First-principles data

Q: What does GAM give for CdHfN2 (R-3m)?
A: The lowest zone-center optical phonon frequency (negative if imaginary) is 46.87 cm-1, the ε_∞ (isotropic average) is 9.984, the direction-averaged n(0) is 3.160 and the linear birefringence (e-ray index minus o-ray index) is -0.132.

Q: What does rev-vdW-DF2 give for GaBNAs (P-6m2) ((0001) in-plane biaxial strain of -1%)?
A: The energy relative to the unstrained structure is 5.606 meV per atom and the mean in-plane stress σ_∥ (positive = tensile) is -5.282 GPa.

Q: What does r²SCAN give for K2BrCl (P-6m2)?
A: The ε_∞ (isotropic average) is 2.036, the direction-averaged n(0) is 1.427 and the linear birefringence (e-ray index minus o-ray index) is 0.032.

Q: What does N12 give for KNa2AuS2 (Pnnm)?
A: The S-wave velocity of the polycrystalline material is 1.560 km/s and the Debye temperature (elastic) is 171.5 K.

Q: What does GGA-PBEsol give for Sm2ZnIn (P4/mmm)?
A: The enthalpy of formation is -0.39 eV atom⁻¹.

Q: What does optB86b-vdW give for Ru2Pt3 (R-3m) ((0001) in-plane biaxial strain of +2.4%)?
A: The calculated E_gap is 0.00 eV.

Q: What does DSH+SOC give for Lu2S2BrI (Pmm2)?
A: The calculated E_gap is 4.35 eV.

Task: estimate the GGA-PBEsol result for Fr2ZnF5 (P4/mmm) (-2% uniaxial strain along [110]) (remark: without LO-TO splitting).
Answer: maximum zone-center phonon frequency (no LO-TO splitting) 460 cm-1

Q: What does GGA-PBEsol give for HfZr4Cu (P4/mmm) (at the lattice parameters of HfZr4Ag) (remark: without LO-TO splitting)?
A: The maximum zone-center phonon frequency (no LO-TO splitting) is 167 cm-1.

Q: What does PBEsol0 give for CsPbCO3F (P-6m2)?
A: The lowest zone-center optical phonon frequency (negative if imaginary) is -83.13 cm-1.

Task: estimate the GGA-PBEsol result for YAu4In (Cmmm).
Answer: electronic DOS in a window of about ±0.2 eV centered on the Fermi energy 0.345 states/eV per atom, unscreened plasma energy averaged over polarisation directions 4.896 eV and product of resistivity and electron mean free path, averaged over directions 15.00 10⁻¹⁶ Ω m²

Task: estimate the WC result for NbFe4Pd (F-43m).
Answer: electronic DOS in a window of about ±0.2 eV centered on the Fermi energy 1.077 states/eV per atom, spin polarisation in the vicinity of the Fermi level -37.98 % and maximum spin magnetic moment on a single atom 1.917 μB

Q: What does r²SCAN give for WTaRuNi (Pmmm)?
A: The calculated E_gap is 0.00 eV.

Task: estimate the MACE-MPA-0 (machine-learned potential) result for HfZrPtN (P-6m2).
Answer: lowest zone-center optical phonon frequency (negative if imaginary) 45.59 cm-1

Task: estimate the GGA-PBEsol result for BaSrTe2 (P4/mmm).
Answer: average volume per atom 39.1 Å³/atom

Task: estimate the GGA-PBEsol result for CuHfSn (P63mc).
Answer: enthalpy of formation -0.33 eV atom⁻¹

Task: estimate the PET-MAD-S 1.6 (machine-learned potential) result for CaCAs2 (R-3m) (remark: without LO-TO splitting).
Answer: maximum zone-center phonon frequency (no LO-TO splitting) 1175 cm-1

Q: What does r2SCAN+SOC give for BAl3PSb3 (R3m)?
A: The electronic DOS in a window of about ±0.2 eV centered on the Fermi energy is 0.078 states/eV per atom.

Q: What does GGA-PBEsol give for BeHgGeTe4 (I-4) (remark: without LO-TO splitting)?
A: The maximum zone-center phonon frequency (no LO-TO splitting) is 453 cm-1.

Measurements on unstrained MgSe (zinc blende, F-43m) find a band gap of 4.05 eV (300 K).
Q: What does QSGW give for zinc blende MgSe ((111) in-plane biaxial strain of +0.75%)?
A: The calculated E_gap is 4.89 eV.

Task: estimate the r²SCAN result for Mo6GaSi (Pm-3).
Answer: intrinsic resistivity at 300 K 18.1 μΩ-cm

Task: estimate the HISS result for MnPtF6 (R-3) (uniaxial ε_[11-20] = +3%, ε_⊥ = 0).
Answer: calculated E_gap 4.93 eV

Q: What does r²SCAN give for IrCu (P4/nmm) (at the lattice parameters of AgCu)?
A: The basal-plane resistivity due to electron-phonon scattering at 300 K is 26.08 μΩ-cm, the phonon contribution to the c-axis resistivity at 300 K is 28.95 μΩ-cm, the electron-phonon coupling constant λ is 0.467 and the electronic MFP λ_e (T = 300 K) is 5.538 nm.

Task: estimate the GGA-PBEsol result for LuHfZr2 (Cmmm).
Answer: lowest zone-center optical phonon frequency (negative if imaginary) 34.95 cm-1, electron-phonon coupling constant λ 1.356 and electronic MFP λ_e (T = 300 K) 1.847 nm